optB88-vdW//rev-vdW-DF2 run on *CH3CHCH → *CH3CCH + *H over W(110) (remark: not checked against measurements) finished: reaction energy (each species adsorbed separately) = -1.31 eV
optB88-vdW//r2SCAN+rVV10 run on bare (100) face of TiN, reaction Ru(chd)(CO)3 → C9H7O3Ru* + H* (by C-H scission, with the H going to the surface's N; Ru(chd)(CO)3 = tricarbonyl(1,3-cyclohexadiene)ruthenium), surface cell area 1.16 nm² (remark: not checked against measurements) finished: reaction energy (from the separated reactants to the adsorbed products) = -0.20 eV
rev-vdW-DF2 run on reaction Ir(MeCp)(cod)* + O* → Ir(cod)* + cyclo[C(CH3)(O)CHCHCHCH]* on Ir(211), cod: 1,5-cyclooctadiene (remark: this method puts whole depositions too far uphill) finished: reaction energy (each species adsorbed separately) = -0.70 eV
optB88-vdW//r2SCAN+rVV10 run on methyl-terminated amorphous SiO2 with residual OH (2.8 Si-CH3 and 1.4 OH per nm²), a model of SiOCH, reaction [CH3O3S]* + Ru(EtCp)2 → EtCp* + [CH3O3S]Ru(EtCp) (Ru(EtCp)2 = bis(ethylcyclopentadienyl)ruthenium) at a full inhibitor layer of methanesulfonic acid (bound by MeSO3H + OH* → CH3SO3* + H2O; 0.7 per nm²), surface cell area 1.45 nm² (remark: not checked against measurements; one patch of a glass that a learned potential made; the slab may have a lower form) finished: reaction energy (from the separated reactants to the adsorbed products) = 1.65 eV, reaction energy (from the separated reactants to the separated products) = 2.30 eV
r2SCAN+rVV10//rev-vdW-DF2 run on *SiH2Cl → *SiHCl + *H over Cu(111) (remark: not checked against measurements) finished: reaction energy (each species adsorbed separately) = 0.06 eV
HSE06-D3(BJ)//r2SCAN+rVV10 run on Cu2O(100) with 5.6 bridging OH per nm² (a model of copper's native oxide), reaction H2 → H* + H*, 1.43 nm² cell (remark: not checked against measurements) finished: reaction energy (from the separated reactants to the adsorbed products) = 0.04 eV
rev-vdW-DF2//r2SCAN+rVV10 run on adsorbate-free Ge(100)-p(2×2), buckled dimers, etch step (*Ge)2(*GeCl)GeCl → (*Ge)2GeCl2 + *Ge (Cl moving from its neighbour; once the site has reacted with 1 Cl2), 1.28 nm² supercell (remark: not checked against measurements; other bonds change too; the product isn't quite the equation's) finished: reaction energy = 0.24 eV
r2SCAN+rVV10//rev-vdW-DF2 run on Cl atom transfer from adsorbed Al(CH3)Cl2 to the Al-terminated RuAl(100) surface, leaving Al(CH3)Cl* (remark: this method puts whole depositions too far uphill) finished: reaction energy (each species adsorbed separately) = 0.62 eV
RPBE//rev-vdW-DF2 run on Al(CH3)2BrCl* → Al(CH3)BrCl* + CH3* on Al-terminated Al3Ta(110) (remark: this method puts whole depositions too far uphill) finished: reaction energy (each species adsorbed separately) = -0.28 eV
rev-vdW-DF2 run on decomposition of *CH2C(C)CHCHC to *CHCHC and *CH2CC over ScSi(010) terminated by both Sc and Si (lattice constants c < a < b) (remark: not checked against measurements) finished: reaction energy (each species adsorbed separately) = 0.42 eV
rev-vdW-DF2 run on *MoOF2 → *MoF2 + *O over Mo(321) (remark: this method puts whole depositions too far uphill) finished: reaction energy (each species adsorbed separately) = -0.18 eV
RPBE//rev-vdW-DF2 run on decomposition of surface-bound BN to B* and N* on Si-terminated C54 TiSi2 (111) (remark: not checked against measurements; the surface itself rearranges) finished: reaction energy (each species adsorbed separately) = -0.08 eV
r2SCAN+rVV10//rev-vdW-DF2 run on formation of O* and P* from PO* on a γ-TiAl(110) slab terminated by its Al layer (remark: not checked against measurements; the slab's lower magnetic state isn't used) finished: reaction energy (each species adsorbed separately) = -2.14 eV
rev-vdW-DF2 run on elementary step CH3CO* + O* → CH2CO* + OH* on Ru(0001) (remark: not checked against measurements) finished: reaction energy (each species adsorbed separately) = 0.51 eV
r2SCAN+rVV10 run on Rh(111) clean surface, reaction Si2H6 → SiH3* + SiH3* (dissociative adsorption), 0.99 nm² supercell (remark: not checked against measurements; other bonds change too; r2SCAN+rVV10's magnetism here may be an artefact) finished: reaction energy (from the separated reactants to the product) = -6.53 eV
RPBE//rev-vdW-DF2 run on CH3C(CH3)NCHCH* → CH3CCH3* + CHCHN* on Si-terminated NiSi2(111) (remark: not checked against measurements) finished: reaction energy (each species adsorbed separately) = 0.18 eV
optB88-vdW//rev-vdW-DF2 run on CH2OH* → CH2* + OH* reaction on silicon-terminated IrSi(011) (axes b < a < c) (remark: not checked against measurements) finished: reaction energy (each species adsorbed separately) = -1.32 eV
ωB97M-V//r2SCAN+rVV10 run on Si(001)-(2×1):H surface, apart from the reacting sites, reaction SiH2* → Si* + H2(g) (elimination from an adsorbed fragment; the group's H leaves with one of its own H atoms) bridging neighbouring atoms of two dimers in one row (Si and Si), 2.36 nm² supercell (remark: not checked against measurements) finished: reaction energy (to the separated products) = 1.46 eV, reaction energy (to the adsorbed products, before desorption) = 1.43 eV, desorption energy of the gaseous product = 0.03 eV
r2SCAN+rVV10 run on NH2/NH-terminated a-Si3N4 (4.3 NH2 nm⁻², 4.3 NH nm⁻²), etch step (*N)3Si(NH2) + HCl(g) → (*N)2SiCl(NH2) + *NH (HCl breaking the Si-N back bond), at the Si atom initially coordinated to four N atoms at 1.72, 1.75, 1.77 and 1.77 Å, breaking the 1.77 Å bond, 1.16 nm² supercell (remark: not checked against measurements; its edge-sharing tetrahedra may be unusually reactive; one patch of a glass that a learned potential made; one site of one small amorphous model; the surface is metastable, as it has a lower form) finished: reaction energy (from the separated reactants to the product) = -0.45 eV
RPBE//rev-vdW-DF2 run on W(OH)_ads → WO_ads + H_ads on silicon-terminated tetragonal WSi2(112) (remark: this method puts whole depositions too far uphill) finished: reaction energy (each species adsorbed separately) = -0.50 eV
r2SCAN+rVV10//rev-vdW-DF2 run on splitting of adsorbed cyclo[CH(SiCl)CHCHCHCH] into adsorbed Cp and adsorbed SiCl on the Co/Si-terminated (100) facet of CoSi (remark: not checked against measurements; the slab's lower magnetic state isn't used) finished: reaction energy (each species adsorbed separately) = 0.34 eV
r2SCAN+rVV10//rev-vdW-DF2 run on bond scission in adsorbed cyclo[CH2CH2CHCHCH] yielding CpH(ads) and H(ads) on IrAl(110) with a terminating layer of Al and Ir (remark: not checked against measurements) finished: reaction energy (each species adsorbed separately) = -0.82 eV
rev-vdW-DF2//r2SCAN+rVV10 run on clean Pt(111) surface, reaction SiMe2(NMe2)2 → C6H17N2Si* + H* (by C-H scission; SiMe2(NMe2)2 = bis(dimethylamino)dimethylsilane), surface cell area 1.07 nm² (remark: not checked against measurements; its electronic state is in doubt) finished: reaction energy (from the separated reactants to the adsorbed products) = -1.84 eV
optB88-vdW//r2SCAN+rVV10 run on hydroxylated m-ZrO2(-111) surface (4.5 bridging OH/nm²), reaction MoCl5 → MoCl4* + Cl* at a full inhibitor layer of acetic acid (bound by AcOH + OH* → C2H3O2* + H2O; 4.5 per nm²), surface cell area 1.33 nm² (remark: not checked against measurements; a surface atom is drawn up, over an unknown barrier; other bonds change too) finished: reaction energy (from the separated reactants to the adsorbed products) = -1.41 eV